formula, symmetry, system, theory, cell volume per atom [Å³/atom]
VYOSe2, C2/m, at 10 GPa, MS0, 17
Pb4GeCSn2, R3m, -, DFT-r2SCAN, 32
HgPb4S5, R-3m, -, MACE-MPA-0 (machine-learned potential), 26
Ga3InP2Sb2, P-4m2, -, PET-MAD-S 1.6 (machine-learned potential), 26